Simulation summary

According to r²SCAN+rVV10, averaged at 300 K, tetragonal lanthanum vanadate in I4$_1$/amd has a ⟨m$_h$*⟩ of 2.16 m_0. At the r²SCAN, without spin-orbit coupling, averaged at 300 K, over all directions level, barium antimonate (BaSb$_2$O$_6$) in P-31m shows a ⟨m$_h$*⟩ of 4.27 m_0. According to r²SCAN+rVV10, averaged at 300 K, Na$_2$BeB$_2$O$_5$ in C2/c has a ⟨m$_h$*⟩ of 8.00 m_0. According to r²SCAN+rVV10, averaged at 300 K, chalcopyrite silver aluminum selenide has a ⟨m$_h$*⟩ of 1.13 m_0. According to r²SCAN+rVV10, without spin-orbit coupling, averaged at 300 K, over all directions, boron nitride (BN) in P6$_3$/mmc has a ⟨m$_h$*⟩ of 0.89 m_0. At the r²SCAN+rVV10, averaged at 300 K level, Li2CdGeO4 in Pmn21 shows a ⟨m$_h$*⟩ of 2.62 m_0. At the a calculation of effective masses (r²SCAN on HSE06's structure, without spin-orbit coupling) level, CaSn(BO$_3$)$_2$ in R-3 shows a ⟨m$_h$*⟩ of 3.32 m_0, a smallest principal effective mass of holes of 2.50 m_0, a largest principal effective mass of holes of 9.56 m_0, a density of states effective mass of holes m$_{dh}$ of 9.80 m_0, an energy separation between the highest and second-highest valence bands at the VBM k-point of 0.32 eV and a minimum splitting between the top two valence bands near the VBM of 0.03 eV. According to r²SCAN, averaged at 300 K, over all directions, Ag2ZnSiO4 in Pc has a ⟨m$_h$*⟩ of 4.84 m_0. At the r²SCAN, averaged at 300 K, over all directions level, In4SnS4 in Pa-3 shows a ⟨m$_h$*⟩ of 1.58 m_0. According to r²SCAN+rVV10, averaged at 300 K, ZnTiNb$_2$O$_8$ in C2/c has a ⟨m$_h$*⟩ of 2.25 m_0. At the r²SCAN+rVV10, without spin-orbit coupling, averaged at 300 K, over all directions level, KNd$_2$CuS$_4$ in Cmcm shows a ⟨m$_h$*⟩ of 1.18 m_0. According to r²SCAN+rVV10, averaged at 300 K, MgZn$_4$O$_5$ in P3m1 has a ⟨m$_h$*⟩ of 2.17 m_0. At the r²SCAN+rVV10, averaged at 300 K level, orthorhombic Ba2SiO4 in Pnma shows a ⟨m$_h$*⟩ of 3.65 m_0. As measured, CuGaS2 (I-42d) has a hole mass of 0.69 m_e (chalcopyrite). According to r²SCAN, averaged at 300 K, over all directions, chalcopyrite copper gallium sulfide in I-42d has a ⟨m$_h$*⟩ of 0.91 m_0. According to r²SCAN, without spin-orbit coupling, averaged at 300 K, over all directions, Cd$_4$BeTe$_5$ in I-4 has a ⟨m$_h$*⟩ of 0.62 m_0. According to r²SCAN, averaged at 300 K, over all directions, BaPt(AsO4)2 in C2/m has a ⟨m$_h$*⟩ of 2.42 m_0.